indium gallium zinc oxide (P2/m), tungsten–zinc defect pair (W_In–Zn_Ga), Ga and Zn ordered in rows, charge 0, spin 1, on the In site with 6 O at a mean 2.19 Å, about Cs symmetry, nucleus: Zn with 4 O at 1.97 to 2.07 Å, part of the defect, 3.62 Å from the atom with the most spin by r²SCAN on HSE06 geometries (remark: sensitive to the k-mesh) -> ⁶⁷Zn quadrupolar coupling constant C_Q 7.94 MHz, Voronoi spin population of the atom 0.002 electrons
alpha-Al2O3 (R-3c), Ca on Al's site next to a vacancy of Al, in its lowest form at each charge by DD-r²SCAN (remark: not checked against measurements) -> lowest principal value of the elastic dipole tensor for q = -2, E_F = E_VBM (positive = expansive) 19.7 eV, middle principal elastic dipole moment at charge -2, Fermi level at VBM (sign convention: positive expands the crystal) 25.4 eV, maximum principal elastic dipole, charge -2, E_F − E_VBM = 0 (positive for expansion) 38.7 eV